Formula & Space group & Theory & Shear modulus G [GPa] & Elastic modulus [GPa] \\
\hline
Ni$_{11}$O$_{24}$Rb$_{4}$ & P-1, #2 & r²SCAN+U & 32 & 82 \\